formula & symmetry & case & theory & energy relative to the unstrained cell [meV/atom] & mean in-plane stress, positive in tension [GPa] \\
\hline
Ag2Bi4Mg2Sr3 & P-3m1, no. 164 & ε_biax = +2.4% in the (0001) plane & PBEsol & 10.51 & 2.230 \\